MgZn4SSe4 (R3m), (11-20) surface, 4.0 Å film / PET-OMat-S (machine-learned potential) / specific surface energy: 0.25 J m-2
SiSn (R-3m) / DFT (PBE) / a: 4.236 Å / lattice parameter c: 21.45 Å / mass density: 4.386 g cm⁻³ / mean nearest-neighbour distance: 2.574 Å / smallest separation between two non-hydrogen atoms: 2.529 Å
1T-titanium diselenide, nanosheet, 1 layer / optB88-vdW / cleavage energy E<sub>cl</sub>: 0.42 J m-2
zinc blende silicon carbide, Ga-on-Si substitution, 1 in 16 / DFT (PBE) / substitution energy: 2.61 eV
CdHg<sub>2</sub>Te<sub>3</sub>, slab model of the (010) surface, about 14 Å thick ({110} on the underlying cubic axes), with S for the outermost Te / DFT (PBEsol) / ionization potential: 5.28 eV
alpha-Zr (P63/mmc), (10-10) surface, 13.8 Å film / PET-OMAD-S (machine-learned potential) / specific surface energy: 1.70 J m-2; vs lab value: Zr (α (hcp), P63/mmc): mean surface energy 1.9 J/m²
In2AlP2Sb (I-4m2), Pb substituting for In, 1 in 10 / HSE06+D3(BJ) / calculated E<sub>LUMO</sub> − E<sub>HOMO</sub>: 0.138 eV / highest spin moment of any atom: 0.077 Bohr magnetons
CHf<sub>2</sub>S (R-3m), neutral S-site vacancy, 28-atom cell / DFT (PBE) / average outward relaxation of the first-neighbor shell around the defect: -0.026 Å / largest atomic shift in the host crystal: 0.030 Å
AlBiGaSb (I2<sub>1</sub>2<sub>1</sub>2<sub>1</sub>) / DFT (PBE) / calculated VBM–CBM gap: 0.00 eV
Ge<sub>2</sub>Si<sub>2</sub>VW (Amm2), neutral Si on the W site, 36-atom cell / DFT (r2SCAN) / DOS near E<sub>F</sub> (about ±0.4 eV): 0.287 states/eV per atom
CdZnS2 (P3m1), (11-20) surface, 5.9 Å film / HSE06+D3(BJ) / calculated VBM–CBM gap: 3.42 eV
As<sub>3</sub>GaIn<sub>2</sub> (P3m1), Si-on-As substitution (site 2 of 6), 1 in 18 / DFT (PBEsol) / substitution energy: 1.41 eV
C<sub>2</sub>Mg<sub>2</sub>O<sub>3</sub>Se<sub>3</sub> (C2), F-on-O substitution (3-fold site), 1 in 9 / DFT (PBE) / total magnetization of the cell: 1 Bohr magnetons / highest spin moment of any atom: 0.400 Bohr magnetons
GaIn<sub>3</sub>N<sub>6</sub>Sc<sub>2</sub> (Cm) / DFT (r2SCAN) / harmonic average of the effective mass of holes over crystal directions: 0.980 mₑ
Nb<sub>3</sub>V (Pmma), (100) facet, 8.0 Å film / DFT (PBEsol) / DOS near E<sub>F</sub> (about ±0.2 eV): 1.124 states/eV per atom
C<sub>2</sub>NbSi (P3m1), (11-20) facet, 8.0 Å film / DFT (PBEsol) / work function φ: 4.12 eV
Ba<sub>2</sub>FeTaO<sub>6</sub> (barium iron tantalate) (P4/mmm) / hybrid DFT (HSE06) (remark: not the ground state) / magnetization M: 0.50 Bohr magnetons per atom
AlGaP<sub>2</sub> (Pmmn), (001) facet, 7.2 Å film / RPBE (remark: doubtful: it includes the strain energy of another functional's geometry) / specific surface energy: 0.28 J m-2
tetrataenite (FeNi), (110) facet, 14.0 Å film / WC / DOS near E<sub>F</sub> (about ±0.2 eV): 0.810 states/eV per atom / near-E<sub>F</sub> spin polarization: -47.10 % / highest spin moment of any atom: 2.901 Bohr magnetons
δ′-Ti2N (I41/amd), Cl substituting for N, 1 in 10 / MACE-MPA-0 (machine-learned potential) / substitution energy: 4.39 eV
CSnTi<sub>2</sub> MAX phase (P6<sub>3</sub>/mmc), Sb-on-Sn substitution, 1 in 8 / DFT (PBE) / DOS near E<sub>F</sub> (about ±0.4 eV): 0.506 states/eV per atom
Hg<sub>2</sub>SSe (P3m1), Al-on-Hg substitution (next to 1 S and 3 Se), 1 in 16 / DFT (r2SCAN) / a: 4.264 Å / lattice parameter c: 14.01 Å / mean distance between the dopant and its 4 nearest neighbours: 2.400 Å / volume change per atom: -0.691 %
CdCr<sub>2</sub>Se<sub>4</sub> (cadmium chromium selenide) (I4<sub>1</sub>/amd), Pb-on-Cr substitution, 1 in 8 / DFT (PBEsol) / substitution energy: 0.76 eV
monoclinic AlGaO<sub>3</sub>, (100) facet, 11.8 Å film / DFT (PBEsol) / ionization potential: 7.18 eV